Computed values

zincblende ZnSe, (110) surface, 7.9 Å thin film
functional: PET-OMat-S (machine-learned potential)
specific surface energy: 0.30 J/m²
experiment: surface energy 0.6 J/m² ((110) face, fracture energy, fracture experiments)

monoclinic CuTe2Br (P2_1/c, monoclinic), (010) surface, 4.8 Å thin film
functional: BLYP+D3(BJ)
remark: doubtful: it includes the strain energy of another functional's geometry
specific surface energy: 0.57 J/m²

α-cristobalite SiO2, (100) surface, 7.6 Å thin film
functional: PBE+D3(BJ)
specific surface energy: 1.04 J/m²
experiment: SiO2 (phase not stated): mean surface energy 0.2577 J/m² (powder, filler surface in air, sum of dispersion and polar components, gravimetric wetting measurement)

CdZn5O6 (P3m1), neutral O vacancy (site 6 of 6), 36-atom cell, from the pure elements
functional: PBE
defect formation energy: 3.79 eV

Bi2Te3-type In2Te3, sheet, layer number N = 1
functional: PBE+D4
cleavage energy: 0.52 J/m²

orthorhombic PdWSi (Pnma, orthorhombic)
functional: PET-MAD-S 1.6 (machine-learned potential)
remark: doubtful: it relaxed to a cell whose proportions differ from the given one's by over 8%
cell volume per atom: 14.6 Å³ per atom

MgCdTe2 (R3m), (11-20) surface, 9.2 Å film
functional: PET-OMAD-S (machine-learned potential)
specific surface energy: 0.29 J/m²

monoclinic TiSiO4 (P2/c, monoclinic), (001) surface, 4.5 Å thin film
functional: PBEsol+U
remark: doubtful: it includes the strain energy of another functional's geometry
specific surface energy: 1.33 J/m²

cubic SrH2 (Fm-3m, cubic), (311) surface, 10.6 Å thin film
functional: LDA
E_vac − E_VBM: 4.06 eV

Co3Ni2Si10 (C2/m), (001) surface, 8.1 Å film
functional: PBE
calculated bandgap energy: 0.00 eV

orthorhombic ordered Ga0.4Al0.6As0.2Sb0.8 (Imm2, orthorhombic), (100) surface, 4.3 Å thin film
functional: PBE
specific surface energy: 0.43 J/m²

RhCo4 (I4/m), (110) surface, 11.9 Å film
functional: RPBE
E_vac − EF: 3.76 eV

rhombohedral ordered Na0.5Li0.5TaO3 (R3, rhombohedral), Cd atom occupying a Li lattice site (Cd_Li), 1 of 4 replaced
functional: PBE
remark: doubtful: it includes the strain energy of another functional's geometry
substitution energy: 3.40 eV

monoclinic ordered In0.75Ga0.25Te0.25Se0.75 (Cm, monoclinic), sheet, layer number N = 1
functional: PBE+D3(BJ)
remark: doubtful
electron affinity χ: 4.42 eV

CdZnCl2Br2 (Cm), sheet, 1 layer
functional: r2SCAN+D3(BJ)
avg. NN distance rNN: 2.556 Å
separation of the outermost nuclei along the surface normal: 3.120 Å
a: 3.770 Å
lattice parameter b: 6.554 Å

alpha-quartz GeO2 (P3_121, trigonal), (0001) surface, 5.8 Å thin film
functional: PBE
specific surface energy: 1.58 J/m²